bismuth triselenide (P21/m) was studied in r2SCAN+rVV10 and r2SCAN, where its mean longitudinal optical phonon energy equals 18 meV.

Within r2SCAN meta-GGA, olivine-type calcium thiosilicate is found to have a mean longitudinal optical phonon energy of 41 meV.

Sr2BiTaO6 (C2/m) was studied in r2SCAN meta-GGA, where its mean longitudinal optical phonon energy equals 63 meV.

Hg2CdS3 (Cc) was studied in r2SCAN+rVV10 and r2SCAN, where its mean longitudinal optical phonon energy equals 25 meV.

silver gallium germanium sulfide (I-4) was studied in r2SCAN meta-GGA, where its mean longitudinal optical phonon energy equals 33 meV.

Within r2SCAN+rVV10 and r2SCAN, BaSrSeS (R3m) is found to have a mean longitudinal optical phonon energy of 28 meV.

InRhO3 (Pnma) was studied in r2SCAN meta-GGA, where its mean longitudinal optical phonon energy equals 34 meV.

Within r2SCAN meta-GGA, Ga4As3P (P-43m) is found to have a mean longitudinal optical phonon energy of 39 meV.

VRuAs (F-43m) was studied in r2SCAN meta-GGA, where its mean longitudinal optical phonon energy equals 41 meV.

Within r2SCAN meta-GGA, holmium pentaphosphide (P21/m) is found to have a mean longitudinal optical phonon energy of 24 meV.

CdSbS2Br (C2/m) was studied in r2SCAN meta-GGA, where its mean longitudinal optical phonon energy equals 23 meV.

Within r2SCAN meta-GGA, TbBS3 (Pna21) is found to have a mean longitudinal optical phonon energy of 30 meV.